Calculations on γ-CuBr (space group F-43m) with PET-MAD-S 1.6+D3(BJ) (machine-learned potential) yield a highest Γ-point phonon frequency of the simulation cell of 179.5 1/cm.
With rigid-ion Morse (force field), we obtain for Mn1 Ni1 O6 Ti2 (space group R3, rhombohedral) (remark: not the ground state) a highest Γ-point phonon frequency of the simulation cell of 826.0 1/cm and a mixing energy relative to MnTiO3 and NiTiO3 in the R3c structure of 7.311 meV atom⁻¹.